Calculated properties

When ZrTaNb<sub>3</sub> (Cmcm) is calculated with DFT-r2SCAN, the shortest Ta–Nb bond length is 2.85 Å, the nearest-neighbour Nb–Nb distance is 2.88 Å and the shortest Zr–Nb bond length is 2.91 Å.